Simulation summary

At the RPBE//r2SCAN+rVV10 level, the reaction Al* + 3 F* + 3 SiH4(g) → Al vacancy + AlH3(g) + 3 SiH3F(g) at a top Al atom (originally bonded to 3 F and 3 O) on fluorinated α-Al2O3 (0001) surface with an F coverage of 10.2 nm⁻² (in a rebuilt form of the surface, 1.37 nm² cell) (remark: r2SCAN+rVV10 missed its lab check on which materials etch; the starting site has a lower form; the surface has many rebuilt forms, and lower ones may exist) shows an overall reaction energy per removed atom of 4.72 eV.